DFT results

Si at the coincidence-type interphase boundary between (111)-oriented Cu and (0001)-oriented, Ta-terminated trigonal Ta2N, 1 solute per 0.72 nm², 13:9 surface unit cell match, twist angle 13.9°, Ta2N strain -1.2% and -1.2% / RPBE (remark: the same calculation in r2SCAN missed its lab check; an idealized interface, with no sites tried inside the Ta2N; the conductor would break within itself first) / change in ideal work of separation per segregant atom, Rice-Wang thermodynamic model, segregant on the Ta2N fracture surface (negative if embrittling): 0.00 eV
α-SiO2(0001) (quartz) with 9.7 geminal Si–OH groups per nm², C atom (in C12H33HfN4; bonded to 3 H and N; 2.3 Å above the adsorbate-free surface's top heavy atom; one of 2 alike) of reacted Hf(NEtMe)4 (turned into C12H33HfN4 (with H from the slab, on O)), adsorbed at a surface density of 0.70 × 10¹⁴ per cm² / PBEsol ΔSCF on r²SCAN+rVV10 geometries (remark: not checked against measurements; other products may be lower) / C 1s binding energy shift vs. C bound to 3 H and N in gaseous TEMAH: 0.01 eV
gas-phase dissociative electron attachment e⁻ + HfEtCl → HfCl + C2H5⁻ / r²SCAN-D4//ωB97X-D3(BJ) (remark: not checked against measurements; the spin-orbit correction may lower a closed shell slightly too much) / thermodynamic threshold (T = 0 K): 3.33 eV
In2O3 (Ia-3) with Hf on 6.25% of the In sites (1.9×10²¹ cm⁻³), periodic array of neutral dopants, site beside 6 O, at the undoped r2SCAN lattice, site symmetry 2, no spin-orbit coupling / HSE06 on r²SCAN geometries (remark: not checked against measurements; another form is close in energy, and other methods may prefer it) / free-electron density normalized to the dopant density (n/N_dop): 1
elementary reaction Ir(acac)3(ads) → Ir(acac)2(ads) + acac(ads) on the Ir(211) surface, acac: acetylacetonate / rev-vdW-DF2 (remark: this method missed its lab check; DFT didn't follow the whole path) / forward activation barrier from the adsorbed reactant: 1.22 eV / apparent activation barrier, referenced to the gas-phase reactant: -2.01 eV
Zr-doped β-Ga2O3 (C2/m, 1.67% of Ga sites substituted, 6.3×10²⁰ cm⁻³), periodically repeated neutral dopants, site with 6 O neighbors, r2SCAN lattice constants of the pristine host, no SOC / TASK on r²SCAN geometries (remark: not checked against measurements) / EF − EC (undoped host with the same number of electrons in jellium): 0.776 eV
orthorhombic GaPd2 (space group Pnma), r2SCAN cell and atomic positions, with c > a > b / PBEsol + Boltzmann transport with a constant mean free path (remark: the same calculation in r2SCAN missed its lab check) / normal Hall coefficient at 295 K (low field along a, negative for n-type conduction): 0.838 ×10⁻¹⁰ m³/C / normal Hall coefficient at 295 K (low field along b, negative for n-type conduction): 0.119 ×10⁻¹⁰ m³/C / low-field ordinary Hall coefficient RH at 295 K for B ∥ c: 1.15 ×10⁻¹⁰ m³/C / direction-averaged ordinary low-field Hall coefficient RH at 295 K (negative for electrons): 0.702 ×10⁻¹⁰ m³/C
reactant-side complex (gas-phase silylation, RhCl(CO)2 + SiH2Cl2 → Rh(SiHCl2)(CO)2 + HCl), singlet state / ωB97X-D3(BJ) / H–Cl distance (bond formed in the reaction): 2.76 Å / Mayer bond order of the H–Cl bond formed in the reaction: 0.00
silicon atom replacing tungsten in a free-standing 2H-WS2 monolayer / r²SCAN+rVV10 (remark: a lower bound, as the guest's own compounds aren't counted; not checked against measurements) / neutral defect formation energy (W-rich, Si from diamond-structure Si): 4.16 eV / neutral defect formation energy (S-rich, Si from diamond-structure Si): 1.61 eV
MoOI2 on Si-precovered Mo(110) (14.3 Si/nm²), 1.12 nm² surface supercell / rev-vdW-DF2 (remark: this method missed its lab check on clean surfaces; the surface itself rearranges) / adsorption energy E_ads (negative = bound): -3.77 eV
nickeline (NiAs), structure optimized with r2SCAN / HSE06 hybrid DFT (remark: the lattice has imaginary phonons at 295 K in one or more functionals) / specific Sharvin conductance, (0001) plane: 0.921 ×10¹⁵ S/m² / specific Sharvin conductance, (10-10) plane: 0.799 ×10¹⁵ S/m² / specific Sharvin conductance, (11-20) plane: 0.832 ×10¹⁵ S/m² / specific Sharvin conductance, (10-11) plane: 0.820 ×10¹⁵ S/m²
H/Si(001)-(2×1) with one subsurface C atom under the active site, reaction H* + H* → H2(g) (recombinative desorption) at the two atoms of one dimer (Si-H and Si-H), surface cell area 2.36 nm² / transition-state theory on HSE06-D3(BJ)//r²SCAN+rVV10 with a ωB97M-V cluster correction (remark: r2SCAN+rVV10 missed its lab check on barriers) / log10[k(400 °C)/s⁻¹]: -7.4 / log10[k(600 °C)/s⁻¹]: -2.6 / log10[k(800 °C)/s⁻¹]: 0.4 / log10[k(1000 °C)/s⁻¹]: 2.5
amorphous In-Ga-Zn oxide (In:Ga:Zn = 1:3:6), Ga atom (bonded to 4 O; to 5 O without the defect; 2.24 Å from the defect) at an O vacancy holding one H (charge -1; as H on metal; the missing O was bonded to 2 Ga and 2 Zn; nearest metals Ga at 1.8 Å, Ga at 2.2 Å, Zn at 2.4 Å, Zn at 2.6 Å and Zn at 2.9 Å) / HSE06 on r²SCAN geometries (remark: such values missed their lab check; a learned potential made the glass; metals trap two of the electrons, and in HSE06 such forms are almost never as stable as charge +1) / ⁷¹Ga quadrupole coupling C_Q (eQV_zz/h): 12.2 MHz
clean Cu(111), full inhibitor layer of hexamethyldisilazane (bound by SiMe3(NHSiMe3) → Si2C6H18N* + ½ H2), lateral cell area 1.48 nm², 2.7 molecules per square nanometre / r²SCAN+rVV10 (remark: the full layer is unfavourable at 200 °C and 100 Pa; this layer may not form) / maximum pinhole diameter after loss of the most weakly bound molecule: 4.8 Å / A_vdW/A_surface, with A_vdW the area covered by the molecules' van der Waals spheres: 0.99 / largest opening diameter: 0.6 Å / average elevation of the molecules' outermost atoms above the surface: 8.0 Å
alpha-SnO (space group P4/nmm), interstitial P, with the pure elements as reservoirs / HSE06 hybrid DFT (remark: an unsure finite-size correction; a lower state may be missing; not checked against measurements) / formation energy ΔEf with the Fermi level at the center of the bandgap: 2.44 eV / lowest-formation-energy charge state at midgap: -1 e / formation energy at the VBM for charge state -1: 2.61 eV
gas-phase dissociative electron attachment e⁻ + TaO(OMe) → Ta(OMe)⁻ + O / r²SCAN-D4//ωB97X-D3(BJ) (remark: not checked against measurements) / thermodynamic threshold (T = 0 K): 7.96 eV